Computed values

## cubic Al3GaP4 (P-43m), Sr at the Al position (Sr_Al), ordered alloy
DD-RSH-CAM results
remark: this method missed its lab check
(+1/0) charge transition level above the VBM: 0.31 eV
(+1/0) charge transition level below the CBM: 2.15 eV
(0/-1) charge transition level above the VBM: 0.80 eV
(0/-1) charge transition level below the CBM: 1.66 eV

## the reaction Al(EtCp)(CH3)2* → Al(CH3)2* + (EtCp)* on Al/Ru-terminated RuAl(110)
r2SCAN+rVV10//rev-vdW-DF2 results
remark: this method puts whole depositions too far uphill; an adsorbate's ring lies on the surface, and has nearly left its metal; the slab's lower magnetic state isn't used
surface reaction energy ΔE, each adsorbate in its own cell: -0.41 eV